Calculated properties

According to rev-vdW-DF2, a single Zn dopant replacing a host atom 1.4 Å under the Mo(100) surface has a Zn height above the topmost atoms of the clean surface of -1.24 angstrom, a Zn offset from the lattice site of 0.20 angstrom, a nearest Zn–Mo separation of 2.86 angstrom, an atoms-in-molecules (AIM) charge of zinc of -0.17 e and a maximum host-atom displacement Δr_max of 0.55 angstrom. At the rev-vdW-DF2 level, a γ-TiAl(110) slab with one Zn-for-Al substitution in the top atomic layer of its Al-terminated surface ((hkl) based on the 4-atom cell) shows a Zn height above the topmost atoms of the clean surface of 0.00 angstrom, a Zn offset from the lattice site of 0.00 angstrom, a nearest Zn–Al separation of 2.75 angstrom, a nearest Zn–Ti separation of 2.80 angstrom, an atoms-in-molecules (AIM) charge of zinc of -0.56 e and a maximum host-atom displacement Δr_max of 0.03 angstrom. According to rev-vdW-DF2, a single Zn-for-Al substitution in the terminating Al plane of Al₃Ta(110) has a Zn height above the topmost atoms of the clean surface of -0.02 angstrom, a Zn offset from the lattice site of 0.02 angstrom, a nearest Zn–Al separation of 2.60 angstrom, a nearest Zn–Ta separation of 2.84 angstrom, an atoms-in-molecules (AIM) charge of zinc of -0.57 e and a maximum host-atom displacement Δr_max of 0.05 angstrom. At the rev-vdW-DF2 level, Zn_Cu in the outermost atomic layer of Cu(110) shows a Zn height above the topmost atoms of the clean surface of 0.11 angstrom, a Zn offset from the lattice site of 0.11 angstrom, a nearest Zn–Cu separation of 2.54 angstrom, an atoms-in-molecules (AIM) charge of zinc of 0.18 e and a maximum host-atom displacement Δr_max of 0.01 angstrom. At the rev-vdW-DF2 level, Zn in place of one Ni atom 2.1 Å below the Al/Ni-terminated NiAl(110) surface shows a Zn height above the topmost atoms of the clean surface of -2.00 angstrom, a Zn offset from the lattice site of 0.14 angstrom, a nearest Zn–Al separation of 2.56 angstrom, a nearest Zn–Ni separation of 2.70 angstrom, an atoms-in-molecules (AIM) charge of zinc of -0.76 e and a maximum host-atom displacement Δr_max of 0.20 angstrom. At the rev-vdW-DF2 level, a single Zn dopant replacing a host atom 2.3 Å under the Pd(111) surface shows a Zn height above the topmost atoms of the clean surface of -2.22 angstrom, a Zn offset from the lattice site of 0.04 angstrom, a nearest Zn–Pd separation of 2.70 angstrom, an atoms-in-molecules (AIM) charge of zinc of 0.57 e and a maximum host-atom displacement Δr_max of 0.04 angstrom. According to rev-vdW-DF2, Zn in place of one Ta atom 2.2 Å below the Ta(110) surface has a Zn height above the topmost atoms of the clean surface of -2.36 angstrom, a Zn offset from the lattice site of 0.11 angstrom, a nearest Zn–Ta separation of 2.80 angstrom, an atoms-in-molecules (AIM) charge of zinc of -0.46 e and a maximum host-atom displacement Δr_max of 0.07 angstrom. At the rev-vdW-DF2 level, Zn in place of one Si atom in the top plane of the Si-terminated IrSi(011) surface (axes b < a < c) shows a Zn height above the topmost atoms of the clean surface of 0.24 angstrom, a Zn offset from the lattice site of 0.27 angstrom, a nearest Zn–Ir separation of 2.55 angstrom, a nearest Zn–Si separation of 2.65 angstrom, an atoms-in-molecules (AIM) charge of zinc of 0.40 e and a maximum host-atom displacement Δr_max of 0.22 angstrom. According to rev-vdW-DF2, the NiSi(111) slab with one Zn atom substituted at the Si site 0.3 Å below its Ni/Si-terminated surface (b < a < c setting) has a Zn height above the topmost atoms of the clean surface of -0.12 angstrom, a Zn offset from the lattice site of 0.20 angstrom, a nearest Zn–Ni separation of 2.40 angstrom, a nearest Zn–Si separation of 2.58 angstrom, an atoms-in-molecules (AIM) charge of zinc of 0.24 e and a maximum host-atom displacement Δr_max of 0.13 angstrom. At the rev-vdW-DF2 level, Zn in place of one Pt atom 4.0 Å below the Si-terminated PtSi(011) surface (axes b < a < c) shows a Zn height above the topmost atoms of the clean surface of -3.79 angstrom, a Zn offset from the lattice site of 0.24 angstrom, a nearest Zn–Si separation of 2.50 angstrom, a nearest Zn–Pt separation of 2.70 angstrom, an atoms-in-molecules (AIM) charge of zinc of 0.35 e and a maximum host-atom displacement Δr_max of 0.13 angstrom. According to rev-vdW-DF2, Zn in place of one Si atom 0.6 Å below the Co/Si-terminated CoSi(100) surface has a Zn height above the topmost atoms of the clean surface of -0.44 angstrom, a Zn offset from the lattice site of 0.21 angstrom, a nearest Zn–Co separation of 2.36 angstrom, a nearest Zn–Si separation of 2.63 angstrom, an atoms-in-molecules (AIM) charge of zinc of 0.25 e and a maximum host-atom displacement Δr_max of 0.18 angstrom. At the rev-vdW-DF2 level, Zn in place of one Ta atom 3.3 Å below the Si-terminated TaSi2(10-12) surface shows a Zn height above the topmost atoms of the clean surface of -3.35 angstrom, a Zn offset from the lattice site of 0.19 angstrom, a nearest Zn–Si separation of 2.51 angstrom, an atoms-in-molecules (AIM) charge of zinc of 0.22 e and a maximum host-atom displacement Δr_max of 0.20 angstrom.